DFT results

AlGa2P3 (space group No. 8) by r2SCAN → volume per atom 20 Å³/atom